Computed values

one Ag adatom on free-standing monolayer 1H-MoS2 with one Mo replaced by Re, at the transition state for passing through
functional: r2SCAN+rVV10
nearest-neighbour Ag–Mo distance: 2.62 Å
deformation energy of the sheet: 6.95 eV

Zr_W+V_S defect complex in free-standing 2H-WS2 single layer
functional: r2SCAN+rVV10
remark: such values missed their lab check
(-/0) charge transition level above the VBM: 0.71 eV
(-/0) charge transition level below the CBM: 1.27 eV
defect level ε(0/-1) with respect to the vacuum level: -5.25 eV
(2-/-) charge transition level above the VBM: 1.69 eV
(2-/-) charge transition level below the CBM: 0.29 eV
defect level ε(-1/-2) with respect to the vacuum level: -4.26 eV

hexagonal La2O3, N_O–V_La, charge +1, spin 1/2, on the O site with 4 La at a mean 2.39 Å, about C1 symmetry, nucleus: N with 2 O at 1.36 to 1.37 Å and 3 La at 2.96 to 3.26 Å, part of the defect and with the most spin
functional: r2SCAN on HSE06 geometries
remark: in a test radical the isotropic part was over 25% off the all-electron value
¹⁴N Fermi contact hyperfine constant: 58.0 MHz
¹⁴N dipolar HFCC A_dip (A∥ = A_iso + 2A_dip): 39.6 MHz

gaseous SnMe3(OEt)
functional: PBE0-D3(BJ)
magnitude of the dipole moment: 1.96 D
HOMO energy level: -6.96 eV
theoretical energy difference between the LUMO and the HOMO: 6.52 eV
zero point energy: 465.6 kJ/mol
standard molar entropy at 298 K: 475 J/(mol K)
calculated harmonic wavenumber of the strongest IR absorption band: 780 cm^-1